Computed values

Ru4FeGa5 (space group P4/mmm), (101) surface, 11.7 Å film
functional: HSE06
remark: doubtful: it includes the strain energy of another functional's geometry
γ_surf: 2.28 J/m²

Ag2TeS (space group Cmc21, no. 36), (100) surface plane, 6.7 Å thick film
functional: SG4
remark: doubtful: it includes the strain energy of another functional's geometry
γ_surf: 0.17 J/m²

Pt7ZrSi2 (space group I4/mmm, no. 139), (100) surface plane, 6.0 Å thick film
functional: MACE-MPA-0 (machine-learned potential)
γ_surf: 1.81 J/m²

Cu2LaSrSb2 (space group P-3m1, no. 164), (11-20) surface plane, 6.6 Å thick film
functional: LDA
remark: doubtful: it includes the strain energy of another functional's geometry
γ_surf: 1.12 J/m²

CrTa2 (space group I4/mmm, no. 139), (001) surface plane, 9.7 Å thick film
functional: HISS
remark: doubtful: it includes the strain energy of another functional's geometry
γ_surf: 2.50 J/m²

La2Mn2CGe2 (space group C2/m), (010) surface, 6.1 Å film
functional: MACE-MPA-0 (machine-learned potential)
γ_surf: 1.26 J/m²

Ta2BaO6 (space group P-31m, no. 162), (11-20) surface plane, 8.0 Å thick film
functional: r2SCAN
γ_surf: 0.94 J/m²

Zr3Ti3Ge2Si (space group P-62m), (10-10) surface, 12.1 Å film
functional: r2SCAN
γ_surf: 2.25 J/m²

Al2Ag3Au8 (space group Cmmm, no. 65), (010) surface plane, 22.4 Å thick film
functional: HSE06
remark: doubtful: it includes the strain energy of another functional's geometry
γ_surf: 1.09 J/m²

PtCo2Ir (space group R-3m, no. 166), (11-20) surface plane, 6.6 Å thick film
functional: PBEsol
γ_surf: 2.67 J/m²

La3Cu (space group Imm2), (100) surface, 5.4 Å film
functional: PBEsol
γ_surf: 0.99 J/m²

NiSc3C4 (space group Immm, no. 71), (100) surface plane, 6.8 Å thick film
functional: MACE-MPA-0 (machine-learned potential)
γ_surf: 1.88 J/m²